Simulation summary

When a neutral carbon vacancy defect (next to 3 Ta and 2 W) in Ta3W5C3N5 (Pm, No. 6) (32-atom cell, chemical potentials of the pure elements) is calculated with r2SCAN+SOC (remark: doubtful: it includes the strain energy of another functional's geometry), the formation energy E_f is 0.85 eV.
We ran HSE06 on a neutral phosphorus vacancy defect (4-fold site) in Ca2Pt7ZnP3 (I-4m2, No. 119) (26-atom cell, chemical potentials of the pure elements) (remark: doubtful: it includes the strain energy of another functional's geometry) and found that its formation energy E_f is 2.87 eV.
We ran TM on Fe substituting for S in GaS (R-3m) (1 in 26) (remark: doubtful: the run may have ended in a false, metastable or unconverged electronic or spin state) and found that its maximum local spin moment is 2.420 μ_B.
When Re substituting for Mo (site 2 of 2) in WTiMo2S8 (Pmm2) (1 in 4) is calculated with optB88-vdW, the electronic density of states near the Fermi level (within about 0.4 eV) is 0.245 states/eV per atom.
We ran PBEsol on SrScPt2Ga2(11-20) surface (P-3m1, No. 164) (thickness t = 8.8 Å) and found that its work function Φ is 3.68 eV.
When silver on the palladium site in MgPt5Pd2 (C2/m, No. 12) (1/8 substitution) is calculated with r2SCAN, the substitution energy E_sub is 0.18 eV.
When In2SiSTe2 (Fmm2, No. 42) is calculated with r2SCAN, the electronic density of states near the Fermi level (within about 0.4 eV) is 0.398 states/eV per atom.
When sulfur on the oxygen site (next to 1 Mg and 3 Mo) in MgMo2O5 (Cmcm, No. 63) (1/30 substitution) is calculated with r2SCAN (remark: doubtful: the cells may differ in a second way, such as a distortion that only some of them made, so their differences needn't come from the stated change), the electronic density of states near the Fermi level (within about 0.4 eV) is 0.329 states/eV per atom.
We ran BLYP on Cd substituting for Ga in Mg6ZnGa (Amm2) (1 in 8) (remark: doubtful: it includes the strain energy of another functional's geometry) and found that its substitution energy E_sub is -0.12 eV.
When In5SnSb3Te (P1, No. 1) is calculated with HSE06, the calculated widest band gap in the vicinity of the Fermi level is 0.302 eV and the calculated energy gap between occupied and unoccupied states is 0.302 eV.
When Mg substituting for Cu in CaCuO2 (P4/mmm) (25% Mg) is calculated with PBEsol+D3(BJ), the electronic density of states near the Fermi level (within about 0.4 eV) is 0.151 states/eV per atom.
We ran B1WC on a neutral arsenic vacancy defect (site 2 of 2) in Ga5N2PAs2 (Cm, No. 8) (30-atom supercell) (remark: doubtful: the moment doesn't fit the electron count, so bands are partly filled on this k-mesh) and found that its calculated energy gap between occupied and unoccupied states is 0.000 eV, its net spin magnetization integrated over the cell is 1.5 μ_B and its maximum local spin moment is 0.196 μ_B.